Simulation summary

compound, space group, system, theory, remark, result, expt.
δ-SrSiO3, -, -, DD-r²SCANH with spin-orbit coupling, -, DD-r²SCANH E_g(min. direct) − E_g(fundamental) 0.00 eV, -
HgGa2S2, R-3m, -, rev-vdW-DF2, -, volume 24.5 Å3/atom, -
CdI2-type NiO2, -, aluminum substitutional on nickel (Al(Ni)), the study of a defect in HSE06 (with r²SCAN+rVV10's lattice and size correction), -, "acceptor transition level of the defect above the valence band maximum (HSE06) 0.58 eV; HSE06 trap depth of the deepest defect level, relative to the nearest band edge 0.58 eV", -
YAP (YAlO3), -, (100)-oriented surface, band alignment in G0W0 (on r²SCAN's bands), about 0.4 eV less on a face of like energy, ionization energy (G0W0) 8.62 eV; one-shot GW electron affinity at the most stable facet 0.24 eV, -
Ba3SeO6, R-3, -, DFT-r2SCAN, -, net magnetic moment μ 0.00 Bohr magnetons per atom, -
Sr2CuTeO6, I4/m, -, r²SCAN+U, -, calculated direct gap E_g^dir 2.23 eV, -
zircon-type DyCrO4, -, -, DFT-HSE06, 4f levels left out, calculated energy band gap 2.00 eV, -
CdSnAsP, I212121, -, HSE06+D3, -, volume 25.7 Å3/atom, -
MgHg2Te3, Cc, -, DFT-r2SCAN, -, volume 34.8 Å3/atom, -
YIn, R3m, no spin, DFT-r2SCAN, -, enthalpy of formation -0.55 eV/atom, -
ZnIn2GeN4, Pc, -, HSE06+D3, -, calculated energy band gap 1.79 eV, -
super-Cmcm InSb(010), -, -, r²SCAN+rVV10, -, work function Φ 4.41 eV, "InSb (F-43m): work function = 4.77 eV (300 K, photoelectric emission)"
Hg2CdTe3, Cc, -, r²SCAN+rVV10, -, enthalpy of formation -0.28 eV/atom, -
CaMoO4, I4_1/amd, -, r²SCAN+rVV10, -, modulus of rigidity 30 GPa; Young's modulus E 81 GPa, "CaMoO4 (I41/a): Young's modulus = 103 GPa; CaMoO4 (tetragonal, I41/a): shear modulus = 40 GPa (single crystal, 298 K, Hill average of single-crystal constants, adiabatic, ultrasonic pulse)"
CaPd3Bi2, C2/m, -, DFT-r2SCAN, -, enthalpy of formation -0.52 eV/atom, -
AlTaO4, I41md, "ion: Al, by: vacancy, directions: 3", "r²SCAN (on a learned potential's structures, which DFT didn't relax again where its forces were small, with any size correction from that potential's own relaxations)", -, 3D percolation barrier for vacancy-mediated Al migration 2.47 eV, -
Er2(SeO3)3, P-1, -, DFT-r2SCAN, -, modulus of rigidity 28 GPa; Young's modulus E 69 GPa, -
Cu2ZrTe3(100), C2/m, -, DFT-r2SCAN, -, surface formation energy 0.25 J m-2, -
V3C, Cmcm, -, DFT-r2SCAN, -, D_calc 6.38 g/cc; energy above the lowest-energy combination of other phases 29 meV atom⁻¹; cohesion energy 5.81 eV/atom; D(E_F) 0.46 per eV per atom, -
BaSiO3, C2/c, neutral vacant silicon site (Va(Si)), DFT-r2SCAN, -, M_tot(with vacancy) − M_tot(pristine) 2 μ_B, -
Hf2Zr3N4, C2/m, -, r²SCAN+rVV10, -, volume 13.1 Å3/atom, -
Nb3Be3C, Fd-3m, -, DFT-r2SCAN, -, weighted surface energy γ̄ (Wulff shape) 2.30 J m-2; flatness of the Wulff construction 1; elongation of the equilibrium crystal habit 1; equilibrium crystal shape (ECS) sphericity Ψ 0.96; E_form (5 nm NP) -0.046 eV/atom, -
MgCd2Se3(110), Cmc2_1, -, DFT-r2SCAN, -, surface formation energy 0.38 J m-2, -
rhombohedral C60 polymer (C), R-3m, boron at a substitutional site (B(C)), "r²SCAN+rVV10, against HSE06's band edges", -, "deepest defect transition level, from the nearer of the VBM and CBM 0.34 eV; acceptor level position above E_v 0.98 eV; defect capture barrier E_b (classical) 2.35 eV; acceptor-related photoluminescence band maximum ħω_max 0.89 eV", -
ilmenite-type MgSnO3, -, face: (1 0 4), a search for surface states (r²SCAN), -, calculated total extent of surface states into the band gap 0.98 eV; calculated extent of occupied surface states into the band gap 0.96 eV; calculated band gap narrowing due to unoccupied surface states 0.02 eV, -
AlW3O8, P-1, -, r²SCAN+U, -, volume 10.7 Å3/atom, -
CaSb2H2F14, P2_1/c, -, DFT-r2SCAN, -, D_calc 3.41 g/cc; energy above the lowest-energy combination of other phases -9 meV atom⁻¹; cohesion energy 3.89 eV/atom, -
MnAl2Si(111), P4_2/mnm, spin-unpolarized, DFT-r2SCAN, may be polar, surface formation energy 1.76 J m-2, -
zircon-type GdVO4, -, -, DFT-r2SCAN, -, D_calc 5.48 g/cc; energy above the lowest-energy combination of other phases -212 meV atom⁻¹; cohesion energy 6.59 eV/atom, density = 5.47 g/cm³ (single crystal)
CaY2Ge4O12(110), Cmme, -, DFT-r2SCAN, may be polar, surface formation energy 1.42 J m-2, -
MnInAlSe4, I-4, -, DFT-r2SCAN, -, enthalpy of formation -0.90 eV/atom, -
ZnScMo3O8, Cc, -, r²SCAN+U, -, O vacancy formation energy E_vac at the surface 4.33 eV, -